First-principles data

| formula | space group | case | theory | remark | result |
|---|---|---|---|---|---|
| 4H-silicon carbide | - | P<sub>Si</sub>–H<sub>i</sub> center, most stable geometry for each charge state | HSE06 | not checked against measurements | ΔE^f (q = 0, hydrostatic, ΔV/V<sub>0</sub> = -1.5%) 0 meV; ΔE^f (q = 0, hydrostatic, ΔV/V<sub>0</sub> = +1.5%) -1 meV; formation energy at -2% (001) biaxial strain relative to the unstrained crystal, q = 0 -56 meV; formation energy at +2% (001) biaxial strain relative to the unstrained crystal, q = 0 18 meV; E<sub>form</sub>(ε = -1%) − E<sub>form</sub>(ε = 0), uniaxial σ ∥ [100], q = 0, lowest-energy orientation -16 meV; E<sub>form</sub>(ε = +1%) − E<sub>form</sub>(ε = 0), uniaxial σ ∥ [100], q = 0, lowest-energy orientation -4 meV |
| hcp cobalt | - | Ge<sub>Co</sub> center | RPBE | this method missed its lab check | change in defect formation energy at -1.5% volumetric strain under hydrostatic deformation 40 meV; change in defect formation energy at +1.5% volumetric strain under hydrostatic deformation -41 meV; formation energy shift under -2% in-plane biaxial strain on (001) 60 meV; formation energy shift under +2% in-plane biaxial strain on (001) -98 meV; ΔE<sub>f</sub> at -1% strain under uniaxial stress along [100] 8 meV; ΔE<sub>f</sub> at +1% strain under uniaxial stress along [100] -14 meV |
| zircon-type ZrSiO<sub>4</sub> | - | F<sub>O</sub>–H<sub>i</sub> center, most stable geometry for each charge state | HSE06 | the supercell may bias an open shell's anisotropy; not checked against measurements | formation energy relative to the unstrained crystal at -1.5% hydrostatic volume strain, charge -1, Fermi energy at the valence band edge 128 meV; formation energy relative to the unstrained crystal at +1.5% hydrostatic volume strain, charge -1, Fermi energy at the valence band edge -140 meV; strain-induced shift in formation energy under -2% in-plane biaxial strain on (001), q = -1, E<sub>F</sub> = E<sub>VBM</sub> 142 meV; strain-induced shift in formation energy under +2% in-plane biaxial strain on (001), q = -1, E<sub>F</sub> = E<sub>VBM</sub> -187 meV; change in defect formation energy at -1% strain under uniaxial stress along [100] for charge state -1, most favorable orientation, Fermi level at the VBM 27 meV; change in defect formation energy at +1% strain under uniaxial stress along [100] for charge state -1, most favorable orientation, Fermi level at the VBM -50 meV |
| beta-Si3N4 | P63/m | O on N's site next to a vacancy of N, in its lowest form at each charge | HSE06 | the supercell may bias an open shell's anisotropy; not checked against measurements | formation energy relative to the unstrained crystal at -1.5% hydrostatic volume strain, charge -1, Fermi energy at the valence band edge -3 meV; formation energy relative to the unstrained crystal at +1.5% hydrostatic volume strain, charge -1, Fermi energy at the valence band edge -15 meV; strain-induced shift in formation energy under -2% in-plane biaxial strain on (001), q = -1, E<sub>F</sub> = E<sub>VBM</sub> -356 meV; strain-induced shift in formation energy under +2% in-plane biaxial strain on (001), q = -1, E<sub>F</sub> = E<sub>VBM</sub> 213 meV; change in defect formation energy at -1% strain under uniaxial stress along [100] for charge state -1, most favorable orientation, Fermi level at the VBM -132 meV; change in defect formation energy at +1% strain under uniaxial stress along [100] for charge state -1, most favorable orientation, Fermi level at the VBM -20 meV |
| cubic zirconium nitride | - | Sb<sub>Zr</sub> center | PBEsol | not checked against measurements | change in defect formation energy at -1.5% volumetric strain under hydrostatic deformation 133 meV; change in defect formation energy at +1.5% volumetric strain under hydrostatic deformation -134 meV; formation energy shift under -2% in-plane biaxial strain on (001) 280 meV; formation energy shift under +2% in-plane biaxial strain on (001) -292 meV; ΔE<sub>f</sub> at -1% strain under uniaxial stress along [100] 59 meV; ΔE<sub>f</sub> at +1% strain under uniaxial stress along [100] -61 meV |
| cubic indium(III) oxide | - | Ir<sub>In</sub> center, most stable geometry for each charge state | HSE06 | not checked against measurements | ΔE^f (q = 0, hydrostatic, ΔV/V<sub>0</sub> = -1.5%) -92 meV; ΔE^f (q = 0, hydrostatic, ΔV/V<sub>0</sub> = +1.5%) 90 meV; formation energy shift for q = 0 under -2% in-plane biaxial strain on (001), energetically preferred orientation -127 meV; formation energy shift for q = 0 under +2% in-plane biaxial strain on (001), energetically preferred orientation 126 meV; E<sub>form</sub>(ε = -1%) − E<sub>form</sub>(ε = 0), uniaxial σ ∥ [110], q = 0, lowest-energy orientation -32 meV; E<sub>form</sub>(ε = +1%) − E<sub>form</sub>(ε = 0), uniaxial σ ∥ [110], q = 0, lowest-energy orientation 12 meV |
| aluminum nitride (AlN) | - | B<sub>Al</sub>–Ge<sub>Al</sub> center, most stable geometry for each charge state | HSE06 | not checked against measurements | formation energy relative to the unstrained crystal at -1.5% hydrostatic volume strain, charge +1, Fermi energy at the valence band edge -195 meV; formation energy relative to the unstrained crystal at +1.5% hydrostatic volume strain, charge +1, Fermi energy at the valence band edge 190 meV; strain-induced shift in formation energy under -2% in-plane biaxial strain on (001), q = +1, E<sub>F</sub> = E<sub>VBM</sub> -595 meV; strain-induced shift in formation energy under +2% in-plane biaxial strain on (001), q = +1, E<sub>F</sub> = E<sub>VBM</sub> 571 meV; change in defect formation energy at -1% strain under uniaxial stress along [100] for charge state +1, most favorable orientation, Fermi level at the VBM -116 meV; change in defect formation energy at +1% strain under uniaxial stress along [100] for charge state +1, most favorable orientation, Fermi level at the VBM 101 meV |
| monoclinic gallium(III) oxide | - | Hg<sub>Ga</sub> center, most stable geometry for each charge state | HSE06 | not checked against measurements | formation energy relative to the unstrained crystal at -1.5% hydrostatic volume strain, charge -1, Fermi energy at the valence band edge 236 meV; formation energy relative to the unstrained crystal at +1.5% hydrostatic volume strain, charge -1, Fermi energy at the valence band edge -234 meV; strain-induced shift in formation energy under -2% in-plane biaxial strain on (001), q = -1, E<sub>F</sub> = E<sub>VBM</sub> 485 meV; strain-induced shift in formation energy under +2% in-plane biaxial strain on (001), q = -1, E<sub>F</sub> = E<sub>VBM</sub> -614 meV; change in defect formation energy at -1% strain under uniaxial stress along [100], charge state -1, Fermi level at the VBM 50 meV; change in defect formation energy at +1% strain under uniaxial stress along [100], charge state -1, Fermi level at the VBM -53 meV |